First-principles data

With MS0, we obtain for LuWN3 (P21/m) a conduction-band effective mass of 0.43 m₀.
Calculations on Ba2Y2O5 (C2/m) with BEEF-vdW yield a conduction-band effective mass of 0.73 m₀.
With DFT-PBEsol, we obtain for SrCaWMoO8 (I-4) (remark: doubtful) a conduction-band effective mass of 2.84 m₀.
Calculations on CaMgSeS (Amm2) with DFT (r2SCAN) (remark: doubtful) yield a conduction-band effective mass of 0.57 m₀.